With r²SCAN, we obtain for the magnesium aluminum silicide Mg3AlSi8 (R-3m) (remark: doubtful: the cell and its end members may not have kept one structure) an energy of mixing from MgSi2 and AlSi2 in the R-3m structure of 8.749 meV/atom.